Simulation summary

compound & symmetry & case & functional & remark & vacuum work function [eV] \\
\hline
LaGaAl3 & #107 & (100) face, 4.3 Å thick & DFT (LDA) & - & 4.23 \\
Sr2PdCuAs4 & - & (110) film, about 8 Å thick (on the ordered crystal's own axes), with Co for the outermost Pd & optB88-vdW & - & 3.87 \\
SrZn3 & #59 & (100) face, 10.7 Å thick & DFT (LDA) & - & 3.68 \\
TaW6 & #139 & (101) face, 9.4 Å thick & DFT-HSE06 & - & 4.01 \\
ScPtNiGa & #187 & (11-20) face, 4.1 Å thick & DFT-PBEsol & - & 4.42 \\
TiSn2S6 & - & Nb(Ti) center in a sheet, 1/4 substitution & DFT-HSE06 & - & 6.05 \\
MgTi4O8 & #216 & (001) face, 12.6 Å thick & DFT-PBEsol & doubtful: the k-mesh, or the interpolation on it, may be too coarse & 3.38 \\
Au4Cu2Zn3 & #12 & (001) face, 11.8 Å thick & DFT-HSE06 & - & 4.45 \\
Ag3CuAl2 & #99 & (110) face, 6.4 Å thick & GAM & - & 4.19 \\
BaAg5Zn2 & Immm & (010) surface, 7.6 Å film & DFT-r2SCAN & - & 3.49 \\
Cs3PtO4 & I4/mmm & (100) surface, 10.1 Å film & DFT-r2SCAN & - & 4.30 \\
Mg5Bi & - & (10-10) film, about 8 Å thick ({11-20} on the underlying hexagonal axes), with Cd for the outermost Mg & DFT (LDA) & - & 4.02 \\
KZrTe2 & - & slab cut parallel to the (11-20) plane, ≈8-Å-thick layer with the outermost K substituted by Rb, indices in the ordered crystal's lattice basis & DFT-HSE06 & - & 3.15 \\
CaCu2Si & #194 & (10-10) face, 7.0 Å thick & r²SCAN+rVV10 & doubtful & 3.37 \\
Mg6In2N & #225 & (111) face, 20.4 Å thick & DFT-HSE06 & - & 3.90 \\
MgSc4PdCu2 & #166 & (11-20) face, 7.0 Å thick & HSE12s & - & 3.67 \\
La5InSe4 & I4/m & (100) surface, 9.7 Å film & r²SCAN+SOC & - & 2.68 \\
CaIn2Ir4Ge4 & - & slab cut parallel to the (001) plane, ≈13-Å-thick layer with the outermost Ge substituted by Sn, indices in the ordered crystal's lattice basis & DFT-PBEsol & - & 4.66 \\
BaPtGa & #129 & (100) face, 4.6 Å thick & DFT-PBEsol & - & 2.60 \\
HfTi3C2N2 & #160 & (11-20) face, 4.6 Å thick & HSE12 & - & 3.44 \\
MgPtPdAl & #216 & (110) face, 17.4 Å thick & DFT-r2SCAN & - & 4.44 \\
Hf3Ta2Se10 & C2/m & sheet, 2 layers & rVV10 & - & 5.28 \\
V2MoCr & #123 & (110) face, 4.2 Å thick & r²SCAN+rVV10 & - & 4.71 \\
Cr3NAs & #140 & (100) face, 10.5 Å thick & DFT-r2SCAN & doubtful: the cells may be in different spin or electronic states, so their differences needn't come from the stated change & 3.17 \\
LaIn & - & slab cut parallel to the (110) plane, t ≈ 14 Å, outermost In atoms replaced with Cd & DFT-PBEsol & - & 3.13 \\
Co2Ag2Cu & #12 & (001) face, 11.0 Å thick & DFT-HSE06 & - & 4.09 \\
Sc2TeS & #194 & (11-20) face, 9.5 Å thick & r²SCAN+SOC & - & 3.27 \\
CrCu8 & #139 & (100) face, 7.6 Å thick & DFT-HSE06 & - & 4.31 \\
Mg2ZnSi & - & (010) film, about 8 Å thick (on the ordered crystal's own axes), with Al for the outermost Mg & AM05 & - & 3.98 \\
Hf2Nb3C2N3 & #12 & (100) face, 18.4 Å thick & optB88-vdW & - & 4.81 \\
Pd3Ag4 & #71 & (010) face, 7.9 Å thick & DFT-PBEsol & doubtful & 4.83 \\
NbSn2S4Se2 & #12 & 2D sheet, 1 monolayer & optB88-vdW & - & 5.78 \\